W<sub>3</sub>S<sub>4</sub>Te<sub>2</sub> (Cm) by SevenNet-0+D3(BJ) (machine-learned potential) → bulk elastic modulus 54 GPa
BaCaCu2Si2 (P-3m1), (11-20) surface, 6.1 Å film by SevenNet-l3i5 (machine-learned potential) → γ<sub>surf</sub> 0.92 J m⁻²
AlPd<sub>2</sub>LaMg (P4/nmm), (100) slab, 12.8-Å-thick slab by GGA-PBEsol → mean density of states in a window of roughly ±0.2 eV centred on E<sub>F</sub> 0.637 states/eV per atom
Sn<sub>2</sub>La<sub>4</sub>O (I4/mmm), (100) slab, 12.1-Å-thick slab by HSE12s → theoretical E<sub>gap</sub> 0.00 eV